DFT results

formula & case & functional & remark & result \\
\hline
clean Ru(0001) & reaction HfCp(NMe2)3 → C11H22HfN3* + H* (by C-H scission; HfCp(NMe2)3 = (cyclopentadienyl)tris(dimethylamido)hafnium) at a full inhibitor layer of C6H6 (bound by C6H6 → C6H6*; 2.5 per nm²), less one molecule per cell,, lateral cell area: 1.57 nm² & r²SCAN+rVV10 & an unconfirmed saddle; the inhibitors move aside, over an unknown barrier & C–H distance of the forming or breaking bond in the activated complex 1.50 angstrom; H–Ru distance of the forming or breaking bond in the activated complex 1.67 angstrom; C–Ru distance of the forming or breaking bond in the activated complex 2.08 angstrom \\
clean Cu(111) & reaction Hf(NMe2)4 → C8H23HfN4* + H* (by C-H scission; Hf(NMe2)4 = tetrakis(dimethylamido)hafnium) at a full inhibitor layer of trichloro(propyl)silane (bound by Si(nPr)Cl3 → SiC3H7Cl2* + Cl*; 2.0 per nm²), lateral cell area: 1.48 nm² & r²SCAN+rVV10 & an unconfirmed saddle; the inhibitors move aside, over an unknown barrier & C–H distance of the forming or breaking bond in the activated complex 1.59 angstrom; H–Cu distance of the forming or breaking bond in the activated complex 2.04 angstrom; C–Cu distance of the forming or breaking bond in the activated complex 2.82 angstrom \\